Computed values

Task: estimate the the RPA on a second structure type (on r2SCAN's orbitals) result for half-Heusler LiZnAs [F-43m].
Answer: relative energy of the ZrBeSi-type form by the RPA 129 meV per atom and absolute RPA energy difference from the ZrBeSi-type form 129 meV per atom

Q: What does r2SCAN+DMFT at 600 K with a fixed double counting, paramagnetic give for FeCoSi [Pnma]?
A: The paramagnet's gap by DMFT is 0.0 eV, the largest instantaneous local moment along one axis by DMFT is 1.84 μB and the paramagnet's largest lasting local moment along one axis by DMFT is 0.75 μB.

Q: What does DFT-r2SCAN give for SrCu2GeS4 [I-42m]?
A: The formation energy is -0.90 eV/atom.

Task: estimate the DFT-r2SCAN result for the PtMn₃(10-10) surface [P6₃/mmc].
Answer: work function 4.26 eV

Q: What does DFT-r2SCAN give for the thortveitite-type Sc₂Ge₂O₇(1 1 0) surface?
A: The surface energy is 0.97 J/m2.

Task: estimate the DFT-HSE06 result for SrCa₂C₃O₉ [P31c].
Answer: theoretical least direct gap 6.67 eV

Task: estimate the the RPA on formation and cohesion (on r2SCAN's orbitals) result for RbBi2 [Fd-3m].
Answer: formation energy by the RPA -0.332 eV per atom

Task: estimate the DFT-r2SCAN result for Ni₇O₈ [Fm-3m].
Answer: volume 9.4 Å³/atom